Calculated properties

HSE06 + one-dimensional multiphonon theory gives a Pd substitutional on Ti in rutile titanium dioxide (spin-polarized, total moment 1 μB at charge state -1 and 2 μB at charge state -2) (remark: a lower electronic state was found; depends on the cell's size; the host also self-traps holes; from an extrapolated curve; other routes probably dominate; such values missed their lab check badly, and real capture can be far faster) a direct multiphonon hole capture cross-section at 300 K, charge state -2 of 1.6e-22 cm², a direct multiphonon hole capture cross-section at 150 K, charge state -2 of 1.1e-22 cm², a direct multiphonon hole capture cross-section at 450 K, charge state -2 of 2.8e-22 cm², a Cp (300 K, direct multiphonon capture, defect charge q = -2 before capture) of 1.2e-15 cm³/s and a local Arrhenius activation energy of the cross-section for capturing a hole at charge -2, near 300 K of 0.03 eV.
r²SCAN on HSE06 geometries gives a Nb–C defect pair (Nb_Hf–C_O) in baddeleyite-type hafnia (charge -2, spin 1/2, on the O site with 4 Hf at a mean 2.20 Å, about C1 symmetry, nucleus: Nb with 1 C at 1.99 Å and 6 O at 2.10 to 2.36 Å, part of the defect and with the most spin) (remark: transition-metal guests' couplings missed their lab check; much of the isotropic part may be the PAW potential's error; the PAW potential put a test molecule's isotropic part far off; the orbital term is left out, and may be large; in a test radical the isotropic part was over 25% off the all-electron value) a ⁹³Nb Fermi contact hyperfine coupling a_iso of -331 MHz.
HSE06 on r²SCAN geometries gives an H atom (neighbours Zn at 1.68 Å (which has 3 O), Zn at 1.74 Å (4 O), In at 2.29 Å (4 O); nearest O at 2.74 and 2.88 Å) at an O vacancy holding two H (charge +2; as one H on metal and a hydroxyl; the missing O was bonded to 1 In, 1 Ga and 2 Zn; nearest metals Zn at 2.0 Å, Zn at 2.0 Å, In at 2.2 Å, Ga at 2.4 Å and Zn at 3.4 Å) in amorphous 1:1:2 indium-gallium-zinc oxide (remark: such values missed their lab check, which had only other elements; a learned potential made the glass) a ²H C_Q of -0.043 MHz and an electric field gradient asymmetry parameter of 0.61.
DD-PBE0 on HSE06 geometries predicts that a Sc–Li defect pair (Sc_Mg–Li_Mg) in magnesium oxide (charge +1, spin 1/2, about Cs symmetry, nucleus: O with 5 Mg at 2.14 to 2.21 Å and 1 Li at 2.32 Å, with the most spin) (remark: HSE06, which gave the structure, may spread the hole too far) has an a_iso(¹⁷O) of -44.0 MHz, an A_dip(¹⁷O) (A∥ = A_iso + 2A_dip) of -115 MHz, an electric quadrupole interaction constant eQV_zz/h of O-17 of -15.2 MHz and a spin density integrated over the atom's Voronoi cell of 0.766 electrons.
r²SCAN gives a Ga atom (bonded to 4 O; 3.28 Å from the defect) at interstitial H (charge -1; as H on metal; nearest metals Ga at 1.6 Å, Ga at 1.8 Å, Ga at 2.8 Å, Ga at 2.9 Å and Ga at 3.0 Å) in amorphous Ga2O3 (remark: not checked against measurements; a learned potential made the glass; usually not the lowest form at this charge; without the cell's charged background, about 0.2 eV higher per unit of positive charge; with the core hole its sign may differ) an initial-state ΔBE(Ga 1s) vs. the Ga mean in the defect-free film of 0.11 eV and an initial-state contribution to the Ga 1s binding energy shift, referenced to the same atom with no defect present of -0.10 eV.
r²SCAN on r²SCAN+rVV10 geometries gives an F atom (bonded to Ge of the surface; F-surface Ge 1.74 Å) of reacted ClF3 (split into ClF (with no bond to the surface) and 2 × F (on Ge)) on (2×1)-reconstructed Ge(100) surface with one Ge–OH and one Ge–H per dimer, all Ge–OH on the same side of the row (surface coverage 0.78 nm⁻²) (remark: other products may be lower) a Bader charge on F in the ground state of -0.70 e, a net Bader charge of the core-ionized fluorine atom, core-hole charge included of 0.01 e and an adsorbate's uptake of Bader electrons in response to core ionisation (overstates the charge transfer) of 0.30.
optB88-vdW//rev-vdW-DF2 predicts that dissociation of adsorbed MoO2Br into MoO2* and Br* on Si-terminated Mo5Si3(110) (remark: the same calculation in rev-vdW-DF2 missed its lab check; no saddle, and the path may rise further) has a barrier along the proposed path, relative to the adsorbed reactant of 0.35 eV.
B3LYP-D4/C-PCM predicts that the aqueous cleavage of the Si-O bond of Si(OH)F2-OSiH3 (a cluster model of SiO2) by OH⁻ (6 further explicit waters, etchant at 1 mol/L, associative path) (remark: this method missed its lab check) has a Gibbs free energy increase at 25 °C between the two points that define the ωB97M-V barrier of 53.7 kJ mol⁻¹.
ωB97M-V/C-PCM//B3LYP-D4 predicts that Si-F acid hydrolysis of Si(SiH3)3-F with H3O⁺ (halogen-etched Si cluster model, aqueous) (6 extra explicit H2O, [etchant] = 1 M, direct route, no adduct) (remark: this method missed its lab check; probably too high, as the hydronium must stay beside the bond) has a Gibbs free energy of the reactant complex relative to the separated reactants at 25 °C of 40.8 kJ mol⁻¹, a transition-state free energy at 25 °C for silicon–oxygen bond formation, silicon–fluorine bond cleavage and 2 hydrogen transfers, referenced to infinitely separated reactants of 76.6 kJ mol⁻¹ and a relative free energy of the product complex (PC) at 25 °C, with the sum of the isolated reactants set to zero of 57.1 kJ mol⁻¹.
ωB97M-V/SMD//B3LYP-D4 gives the Si–H cleavage reaction of SiH3-H with NH2O⁻ in water (with 3 extra explicit water molecules and 1 M etchant, via an associative route) (remark: this method missed its lab check) a contribution of the gas-phase electronic energy to Δ‡G at T = 25 °C of 10.4 kJ mol⁻¹, a solvation part of ΔG_act (continuum model, T = 25 °C) of 16.3 kJ mol⁻¹, a zero-point energy contribution to the Gibbs free energy of activation at 25 °C of 0.6 kJ mol⁻¹, a thermal enthalpy correction to ΔG‡ (excluding ZPE) at 25 °C of -1.3 kJ mol⁻¹ and an entropy term (-TΔS) of the free energy barrier at 25 °C of 42.1 kJ mol⁻¹.
DD-r²SCAN gives a Ge–C defect pair (Ge_Si–C_Si) in β-silicon nitride (overall spin moment 0 μB when the defect charge is -2, 1 μB when it is -3, metastable arrangement when it is -2) (remark: one charge is never the lowest (negative U); one vibration describes it poorly; such values missed their lab check) a S (q = -2, from the q = -3 geometry) of 26, an effective phonon energy at charge -2, -2/-3 configuration coordinate of 59 meV, an effective phonon energy at charge -3, -2/-3 configuration coordinate of 54 meV and an emission bandwidth at 0 K for hole capture by a center of charge -3 of 0.41 eV.
RPBE on r²SCAN geometries gives vacancy-mediated K diffusion in rhodium silicide (space group Pnma) (at a Si lattice site with a paired Si vacancy, cell axes ordered b < a < c) (remark: the same calculation in r2SCAN missed its lab check) an activation energy of diffusion at a fixed vacancy concentration of 0.48 eV.
ωB97M-V/C-PCM//B3LYP-D4 predicts that the cleavage of the Si–O bond by aqueous HF2⁻ in the SiF3-OSi(OH)3 cluster model of SiO2 (with 6 extra explicit water molecules and 1 M etchant, via an associative route) (remark: this method missed its lab check) has a Gibbs free energy of the reactant complex relative to the separated reactants at 25 °C of 13.0 kJ mol⁻¹, a G_rel of the 1st TS (forming Si–F bond, 25 °C, zero at separated reactants) of 17.5 kJ mol⁻¹, a ΔG for forming the first intermediate, an adduct, from the separate reactants at 25 °C of -25.4 kJ mol⁻¹, a ΔG(separated reactants → TS2) for Si–F bond formation with transfer of H at 25 °C of 0.7 kJ mol⁻¹, a Gibbs free energy of the second intermediate (adduct) relative to the separated reactants at 25 °C of -30.6 kJ mol⁻¹ and an Int3 adduct free energy vs. free reactants (25 °C) of -44.4 kJ mol⁻¹.
HSE06-D3(BJ)//r²SCAN+rVV10 predicts that the etch step (*Si)2(*SiH)Si(NH2) + HBr(g) → (*Si)(*SiH)SiBr(NH2) + *SiH (HBr breaking the Si-Si back bond) on silicon (100)-(2×1) surface whose dimers each carry one NH2 and one H, with NH2 always on the same side of the row (cell area 1.18 nm²) (remark: not checked against measurements) has a product energy relative to the separated reactants at the best site found of -0.43 eV.
r²SCAN+rVV10 predicts that the reaction N-H* + AlH3(NMe3) → N-AlH2(NMe3)* + H2 (first ligand exchange) on (10-10)-oriented AlN functionalized with a single NH2 at every surface Al site and a single H at every surface N site (cell area 0.93 nm²) (remark: other bonds change too) has a zero-point contribution to the reaction energy, with reactants and products each at infinite separation of -0.15 eV.
HSE06 ΔSCF on r²SCAN+rVV10 geometries predicts that a C atom (in a molecule with no bond to the surface; bonded to N and 2 C; C-N 1.37 Å, C-C 1.40 to 1.41 Å) of intact adsorbed benzotriazole on hydroxylated α-Al2O3(0001) surface with 15.3 bridging OH groups per nm² (surface coverage 0.73 nm⁻²) (remark: not checked against measurements) has a core-level C 1s binding-energy shift (relative to C bonded to N and 2 C in gaseous benzotriazole, 1.38, 1.40 and 1.41 Å from its heavy neighbours) of -1.12 eV.
HISS gives a vacancy of Ge next to interstitial H in zinc-blende SiGe (space group F-43m) (an ordered alloy, net spin 0 μB at charge -1 and 1 μB at charge -2) (remark: the same atoms are lower as another defect; the spin is unsure; a lower electronic state was found; such values missed their lab check) a ΔE_rel at q = -1, initial geometry q = -2 of 0.22 eV, a S (q = -1, from the q = -2 geometry) of 18, an effective phonon energy at charge -1, -1/-2 configuration coordinate of 13 meV, a ΔE_rel at q = -2, initial geometry q = -1 of 0.23 eV, a S (q = -2, from the q = -1 geometry) of 20 and an effective phonon energy at charge -2, -1/-2 configuration coordinate of 11 meV.
r²SCAN+rVV10 gives Li/Sc co-doped rocksalt ZnO with 8.33% Li and 8.33% Sc on the cation sites (fully relaxed, single Zn40Li4Sc4O48 SQS) (remark: this method missed its lab check) a total energy relative to the wurtzite structure of 36.5 meV per formula unit.
HSE06 + one-dimensional multiphonon theory gives a Se substitutional on O in monoclinic zirconium dioxide (space group P2_1/c) (O site, CN = 4 (Zr), d_avg = 2.21 Å, M = 0 μB (q = +4), 1 μB (q = +3), metastable at q = +3) (remark: it has rearranged away from the named sites; one charge is never the lowest (negative U); the carrier changes its orbital on the way; the host also self-traps holes; the repulsion is overstated; depends on where the coupling is taken; such values missed their lab check badly, and real capture can be far faster) a direct multiphonon hole capture cross-section at 300 K, charge state +3 of 8.1e-24 cm², a direct multiphonon hole capture cross-section at 450 K, charge state +3 of 1.2e-22 cm², a Cp (300 K, direct multiphonon capture, defect charge q = +3 before capture) of 5.2e-17 cm³/s and a local Arrhenius activation energy of the cross-section for capturing a hole at charge +3, near 300 K of 0.18 eV.
transition-state theory on HSE06-D3(BJ)//r²SCAN+rVV10 with a ωB97M-V cluster correction gives the etch step (*O)3SiF + HF(g) + NH3(g) → (*O)2SiF2 + *OH + NH3(g) (HF breaking the Si-O back bond, with NH3 as the proton's relay) on amorphous SiO2 with 4.1 F per nm² (at the Si that starts bonded to F at 1.56, O at 1.61, O at 1.62 and O at 1.64 Å, whose 1.64 Å bond breaks, 1.45 nm² cell) (remark: r2SCAN+rVV10 missed its lab check on barriers; one patch of a glass that a learned potential made; one site of one small amorphous model; the surface is metastable, as it has a lower form) a log10 k (k in s⁻¹, reaction from the adsorbed state, 25 °C) of 6.8, a log10 k (k in s⁻¹, reaction from the adsorbed state, 250 °C) of 9.5 and a log10 k (k in s⁻¹, reaction from the adsorbed state, 600 °C) of 11.0.
dielectric-dependent r²SCAN hybrid on r²SCAN geometries predicts that Zn_Ga at the Ga core of the perfect 60° dislocation in gallium arsenide (space group F-43m) (Burgers vector 1/2⟨110⟩, line along ⟨110⟩, glide plane (111), core structure: glide set, with a 5/7 ring and a single period, one defect per 16.0 Å of line) (remark: the same calculation in r2SCAN missed its lab check in Si; includes the potential of a charged line, which depends on the cell) has an Eb to the dislocation (q = -1, Eb > 0 attractive) of 0.34 eV.
DD-RSH-CAM predicts that a Cd substitutional on Pb in tetragonal perovskite PTO has a shortest Cd–O bond length, q = 0 of 2.36 Å and a cadmium displacement from the lattice site in the 0 charge state of 0.18 Å.
ωB97M-V/C-PCM//B3LYP-D4 gives aqueous Ga-As scission with HF as the etching species (Ga(OH)2(H2O)-AsH2 cluster for GaAs) (1 more explicit water molecule(s), etchant 1 M, mechanism in which the metal first takes up the new group) (remark: this method missed its lab check; in ωB97M-V/SMD it lies below a neighboring minimum, so is no barrier from that side; includes the metal's uptake of water; the metal may hold too few waters) a free energy at 25 °C of the third activated complex (cleavage of the Ga-As bond) with the separated reactants taken as zero of -2.6 kJ mol⁻¹.
r²SCAN+rVV10 gives tetragonal ZrO2:Ti (P42/nmc, Ti at 12.5% of cations) (on a (111) polar-phase template at 0% epitaxial strain, in its own energetically favored orientation, one Zr28Ti4O64 quasirandom configuration) (remark: this method missed its lab check) an energy above the polar Pca2_1 film of 7.7 meV per formula unit.